DFT results

| Formula | Space group | Case | Functional | Remark | Result |
|---|---|---|---|---|---|
| diamond cubic silicon | Fd-3m | substitutional cadmium impurity (Cd_Si), spin magnetic moments of 3 and 2 μB in charge states +1 and 0, respectively | HISS | the spin is unsure; such values missed their lab check | relaxation energy in charge state +1, from the equilibrium geometry of charge state 0 0.16 eV; HR factor, q = +1, starting at the q = 0 geometry 6.8; effective phonon energy at charge +1, +1/0 configuration coordinate 23 meV; relaxation energy in charge state 0, from the equilibrium geometry of charge state +1 0.16 eV; HR factor, q = 0, starting at the q = +1 geometry 6.4; effective phonon energy at charge 0, +1/0 configuration coordinate 25 meV |
| gold | Fm-3m | Zr replacing Au at the coherent twin interface with (111) twin plane, relative to the bulk site | RPBE on rescaled r2SCAN geometries (VASP) | not checked against measurements | site energy ΔE in a hexagonal (ABA) stacking environment, 0.0 Å from the central plane of the planar defect 0.035 eV; site energy at 2.4 Å from the fault center (cubic stacking) -0.005 eV |
| short-circuited Ru/wz-Al0.67Sc0.33N/Ru heterostructure with all layers (0001)-oriented | - | 8 cation planes thick, ordered alloy with zigzag chains of the rarer cation, hcp Ru strained to fit the film, abrupt single-domain model, with 2/3 N added for each outermost cation at its top interface | r2SCAN+rVV10 | not checked against measurements; such voltages were far off in lab checks, mostly with the wrong sign | V_built-in (top-electrode minus bottom-electrode electron barrier, zero electric displacement) 0.75 V |
| alpha-cristobalite SiO2 (101) surface, single silanol coverage 4.9 /nm² | - | reaction O-Ta(NMe2)4* + O → O-Ta(NMe2)3(NMeCH2)* + OH (hydrogen abstraction by a radical; following O-H* + Ta(NMe2)5 → O-Ta(NMe2)4* + HNMe2; the grafted Ta is bonded to one O of the surface), A = 1.63 nm² per surface cell | r2SCAN+rVV10 | other bonds change too | change in the reaction energy on including ZPE, for separated reactants going to separated products -0.12 eV |
| zinc-blende gallium(III) arsenide | - | beryllium–arsenic complex (Be_Ga–As_Ga), charge state +1, Cs symmetry | HSE06 at r2SCAN's lattice | - | mean Be–As distance over 4 neighbors of the defect Be atom in a 64-site cell with one k-point 2.289 angstrom |
| CdTe (F-43m) with Li replacing 6.25% of the Cd atoms (9.0×10²⁰ cm⁻³) | - | ordered doping with neutral centers, lattice parameters constrained to undoped r2SCAN+rVV10 values, excluding spin-orbit coupling | r2SCAN | not checked against measurements | number of valence-band holes per acceptor 1 |
| HF2⁻-mediated Si–Ge bond scission in the SiGe model cluster Si(GeH3)(OH)2-GeH3 in water | - | 6 additional explicit water molecules, 1 M etchant, associative mechanism | PBE0-D3(BJ)/SMD//B3LYP-D4 | this method missed its lab check | Gibbs free energy of the product complex relative to the separated reactants at 25 °C -69.8 kJ/mol |
| amorphous oxide with a metal composition of In:Ga:Zn = 1:1:4 | - | Zn atom (bonded to 4 O at 1.99 to 2.01 Å), sample 5, generated by quenching, no defect introduced | HSE06 on r2SCAN geometries | such values missed their lab check; a learned potential made the glass | zinc-67 quadrupolar coupling C_Q -15.9 MHz |
| a-Si2N2O slab carrying 1.7 NH2, 3.4 OH and 3.4 NH per nm² of surface | - | etch step (*O)Si(OH)3 + H2O(g) → *OH + Si(OH)4(g) (H2O breaking the last Si-O back bond, with a neighbouring group of the surface as the proton's relay; once the site has reacted with 2 H2O), initial d(Si-O) = 1.62, 1.63, 1.63, 1.68 Å at the reacting Si, 1.68 Å bond broken, cell area 1.18 nm² | HSE06-D3(BJ)//r2SCAN+rVV10 | one patch of a glass that a learned potential made; one site of one small amorphous model; the surface is metastable, as it has a lower form | computed initial thin-slab band gap including surface states 5.09 eV; slab HOMO energy vs. vacuum before the reaction step -6.14 eV; slab conduction band minimum (CBM) including surface states, relative to vacuum, before reaction -1.05 eV |
| a-GaZnO (Ga:Zn = 1:2) | - | Ga atom (bonded to 4 O; 2.59 Å from the defect) at interstitial H (charge +1; as a hydroxyl; nearest metals Zn at 2.3 Å, Zn at 2.4 Å, Ga at 2.6 Å, Zn at 2.7 Å and Zn at 3.1 Å) | r2SCAN | such values missed their lab check; a learned potential made the glass; includes a lasting rearrangement of the glass; the sign means little, as η is near 1 | ⁷¹Ga quadrupole coupling constant (C_Q) -18.1 MHz; η (EFG) 0.92 |
| ordered Hf0.5Zr0.5O2 | Pc | strontium–lanthanum complex (Sr_Hf–La_Zr), polar orthorhombic phase, Hf and Zr in alternate (001) planes, charge 0, spin 1/2, about C1 symmetry, nucleus: Zr with 8 O at 2.03 to 2.59 Å, 2.2 Å from the atom with the most spin | HSE06 | the defect's images may have set the spin's place; the isotropic part lacks core polarization | b(⁹¹Zr) (axial hf coupling, A∥ = a + 2b) 0.75 MHz |
| amorphous oxide with a metal composition of In:Ga:Zn = 2:1:2 | - | Ga atom (bonded to 4 O; 3.58 Å from the defect) at an O vacancy holding one H (charge +1; as H on metal; the missing O was bonded to 2 In and 1 Zn; nearest metals In at 2.0 Å, Zn at 2.1 Å, In at 2.1 Å, Zn at 2.9 Å and Ga at 3.6 Å) | r2SCAN | not checked against measurements; a learned potential made the glass; without the cell's charged background, about 0.2 eV higher per unit of positive charge; with the core hole its sign may differ | initial-state Ga 1s core-level binding energy shift relative to the Ga average in the defect-free film 0.29 eV; initial-state gallium 1s core-electron binding energy minus that of the same atom without the defect 0.10 eV |
| Ga2O3 in the amorphous phase | - | O atom (bonded to 3 Ga; 1.70 Å from the defect) at interstitial H (charge +1; as a hydroxyl; nearest metals Ga at 2.4 Å, Ga at 2.4 Å, Ga at 2.5 Å, Ga at 2.5 Å and Ga at 2.6 Å) | LAK on r2SCAN geometries | such values missed their lab check; a learned potential made the glass | ¹⁷O quadrupolar coupling constant C_Q 4.44 MHz |
| amorphous In-Ga-Zn oxide (In:Ga:Zn = 10:1:1) | - | O atom (neighbours In at 2.11 Å (which has 5 O), In at 2.20 Å (5 O), In at 2.21 Å (5 O), In at 2.30 Å (4 O); 2.7 Å from the defect) at an O vacancy (charge 0; the missing O was bonded to 4 In; nearest metals In at 1.5 Å, In at 1.9 Å, In at 2.4 Å, In at 2.6 Å and In at 3.7 Å) | r2SCAN | not checked against measurements; a learned potential made the glass; includes a lasting rearrangement of the glass; with the core hole its sign may differ | initial-state O 1s core-level binding energy shift relative to the O average in the defect-free film 0.29 eV; initial-state oxygen 1s core-electron binding energy minus that of the same atom without the defect 0.53 eV |
| cubic Y2O3 | Ia-3 | Co on Y's site, charge -2, spin 1, on the Y site with 6 O at a mean 2.28 Å, about C1 symmetry, nucleus: Y with 6 O at 2.21 to 2.36 Å, 3.26 Å from the atom with the most spin | HSE06 | - | Voronoi atomic spin population ρ -0.037 electrons; spin-up minus spin-down s occupation in the atom's PAW sphere -0.002 electrons; PAW-sphere p spin population of the atom -0.008 electrons; d-orbital spin population in the atom's PAW sphere -0.019 electrons; atomic f spin population ρf (PAW sphere) -0.002 electrons |
| gas-phase ligand exchange between WH(O)2Cl and SiH4 to form WH2(O)2 and SiH3Cl | - | - | ωB97X-D3(BJ) | - | length of the newly formed W–H bond in the first product 1.73 angstrom; Mayer bond index for the W-H bond formed in the first product 0.97; q_Hirshfeld(W) in product 1 0.78 e; interatomic distance R(Si-Cl) of the newly created bond in the second product 2.05 angstrom; Mayer bond order between the newly bonded Si and Cl atoms in the second product 1.13; Hirshfeld charge of the silicon atom in the second product 0.34 e |